{"formula": "amorphous InGaZnO4 of low density (5.24 g/cm³)", "case": "H atom (neighbours Zn at 1.57 Å (which has 2 O), In at 2.09 Å (4 O); nearest O at 2.77 and 2.82 Å) at an O vacancy holding one H (charge -1; as H on metal; the missing O was bonded to 1 In and 2 Zn; nearest metals In at 1.7 Å, Zn at 1.8 Å, Zn at 1.9 Å, Zn at 2.5 Å and Zn at 3.2 Å)", "xc": "r²SCAN", "remark": "such values missed their lab check, which had only other elements; a learned potential made the glass; metals trap two of the electrons, and in HSE06 such forms are almost never as stable as charge +1", "nuclear quadrupole coupling constant C_Q of ²H [MHz]": 0.065, "η_Q": 0.26}
{"formula": "isolated Mg⁰–Y⁰ atom pair", "case": "lowest state found, classical two-body scattering using the repulsive portion of V(R), COM collision energy", "xc": "scalar-relativistic Hartree-Fock", "remark": "not checked against measurements", "σ_MT(E = 100 eV) [Å²]": 3.85, "σ_MT(E = 300 eV) [Å²]": 2.05, "σ_MT(E = 1000 eV) [Å²]": 0.993, "σ_MT(E = 3000 eV) [Å²]": 0.457}
{"formula": "H/Si(100) at a coverage of 3.4 nm⁻² (substrate initially bare with p(2×2) buckled dimers)", "case": "recoil ejection of SiH from the surface, COM kick to SiH along the outward normal, 3 Si-Si bonds to slab, group's Si at depth 1.39 Å from topmost atom, A_cell = 1.18 nm², T = 0 K", "xc": "HSE06 on r2SCAN geometries", "remark": "the same calculation in r2SCAN missed its lab check on differences between elements' cohesive energies", "energy required to fully detach neutral SiH without re-optimisation of either fragment [eV]": 7.05}
{"formula": "CH3CHNCH3/Ru(10-11)", "xc": "detailed balance with unit sticking on rev-vdW-DF2", "remark": "this method missed its lab check on binding energies", "desorption rate constant at 200 °C, log10(k/s⁻¹)": -5.7, "desorption rate constant at 300 °C, log10(k/s⁻¹)": -1.5, "desorption rate constant at 400 °C, log10(k/s⁻¹)": 1.5}